Calculated properties

AlScGe in C2/m / PBEsol (remark: without LO-TO splitting) / highest optical phonon frequency at Γ 323 1/cm
ZrCu₃NaTeSeS₂ in Cm / r²SCAN / heat of formation -0.82 eV per atom
Zn₃RhCa₂ in R3̄m, neutral point defect Vac_Ca, vs. pure elements, 24 atoms/cell / PET-OMat-S (machine-learned potential) / formation enthalpy 1.11 eV
Al₃Ni₄Hf in R3̄m / SOGGA / electronic DOS in a window of about ±0.4 eV centered on the Fermi energy 0.506 states/eV per atom
AlGaFe₃ in R3̄m, (101̄1) surface, 12.5-Å-thick slab / PBEsol / electronic DOS in a window of about ±0.2 eV centered on the Fermi energy 0.751 states/eV per atom / electron spin polarization in an energy window around EF -32.86 % / largest atomic spin magnetic moment 2.185 μB
PbLi₂Rb₂O₄ in C2/m / PBEsol / polycrystalline transverse sound velocity 2.343 km s⁻¹ / Debye temperature ΘD from the average sound velocity 320.1 K
GaIrGe₂ in Cmcm / HSE06 / electronic DOS in a window of about ±0.2 eV centered on the Fermi energy 0.162 states/eV per atom
NbTa₆ in R3̄, (101̄1) surface, 8.2-Å-thick slab / PBEsol / vacuum work function 4.06 eV